Q: What does r2SCAN+rVV10 give for C₆H₅AgN₂S [P2₁2₁2₁, No. 19]?
A: The hole density of states mass is 2.6 m_e, the effective density of valence states at 300 K is 1.1e+20 per cm³ and the distance to the next valence band is 0.00 eV.

Q: What does DFT (r2SCAN) give for AuFr₃Si₄ [Pmmn, No. 59]?
A: The mean Bader charge (Fr) is 0.74 e, the mean Bader charge (Au) is -0.96 e and the mean Bader charge (Si) is -0.31 e.

Task: estimate the r2SCAN+rVV10 result for C₆H₈N₂O₂ [P2₁/c, No. 14].
Answer: bulk over shear modulus 2.26, longitudinal sound speed 4.13 km/s, transverse sound speed 2.18 km/s, mean sound speed 2.43 km/s, Debye temperature 358 K and minimum lattice thermal conductivity 1.2 W/(m K)

Task: estimate the DFT (r2SCAN) result for CrCs₂H₆Na [P3̄m1, No. 164].
Answer: gap slope with pressure 96.6 meV/GPa, theoretical gap slope with log volume -1.11 eV, theoretical least direct gap slope with log volume -1.14 eV, log moment slope with log volume 0.03 and hydrostatic bulk modulus 11.5 GPa

Task: estimate the DFT (r2SCAN) result for MgSc [P4/nmm, No. 129].
Answer: bulk modulus 48 GPa

Q: What does DFT (r2SCAN) give for Li2IrAgH6 [P-3m1]?
A: The electron density of states mass is 1.1 m_e, the effective density of conduction states at 300 K is 2.9e+19 per cm³, the distance to the next conduction band is 2.09 eV, the hole mass is 0.95 m_e, the hole density of states mass is 1.6 m_e and the effective density of valence states at 300 K is 4.9e+19 per cm³.

Q: What does DFT (r2SCAN) give for Y4NSe2S [P2/m]?
A: The plasma frequency is 3.20 eV, the rms Fermi velocity is 4.85 ×10⁵ m/s, the resistivity times mean free path is 25.1 ×10⁻¹⁶ Ω m², the lowest plasma frequency is 2.31 eV, the highest plasma frequency is 3.67 eV and the resistivity times mean free path along best axis is 20.4 ×10⁻¹⁶ Ω m².

Q: What does DFT (r2SCAN) give for Co₂P [Pm, No. 6]?
A: The nearest neighbours (Co–P) is 2.11 Å.

Task: estimate the r2SCAN+rVV10 result for tetradymite Bi₂STe₂.
Answer: distance to the next valence band 0.71 eV

Q: What does r2SCAN+rVV10 give for BaCl₈H₂Sn [P1̄, No. 2]?
A: The energy above hull is 53 meV/atom, the cohesive energy is 3.17 eV/atom, the density is 2.92 g/cm³ and the formation energy with spin-orbit coupling is -1.433 eV/atom.

Q: What does DFT (r2SCAN) give for Ga₆Sc₂Y [P6/mmm, No. 191]?
A: The nearest neighbours (Ga–Ga) is 2.41 Å, the nearest neighbours (Sc–Ga) is 3.02 Å and the nearest neighbours (Y–Ga) is 3.05 Å.

Q: What does r2SCAN+rVV10 give for IIn [Cmcm, No. 63]?
A: The electron mass (along c) is 0.16 m_e, the electron mass (along a) is 0.23 m_e and the electron mass (along b) is 0.55 m_e.

Task: estimate the hybrid DFT (HSE06) result for Cl₈In₂V₃ [C2/m, No. 12].
Answer: theoretical least direct gap 3.28 eV

Q: What does r2SCAN+rVV10 give for GeLa₄S₂Sb [P2/m, No. 10]?
A: The states at the Fermi level per eV per atom of its element (La 5d) is 0.42, the states at the Fermi level per eV per atom of its element (La 4f) is 0.067, the states at the Fermi level per eV per atom of its element (Ge 4s) is 0.001, the states at the Fermi level per eV per atom of its element (Ge 4p) is 0.15, the states at the Fermi level per eV per atom of its element (Sb 5s) is 0.001 and the states at the Fermi level per eV per atom of its element (Sb 5p) is 0.087.

Q: What does DFT (r2SCAN) give for B₄NbY [Immm, No. 71]?
A: The resistivity times mean free path along worst axis is 22.8 ×10⁻¹⁶ Ω m².

Q: What does DFT (r2SCAN) give for Co₃RuY₂ [P6₃/mmc, No. 194]?
A: The field gradient Vzz (Y) is -1.56 ×10²¹ V/m², the field gradient's asymmetry (Y) is 0.00, the field gradient Vzz (Co) is 1.67 ×10²¹ V/m², the field gradient's asymmetry (Co) is 0.99, the quadrupole coupling size (Co) is 17.0 MHz and the highest NQR line (Co) is 3.25 MHz.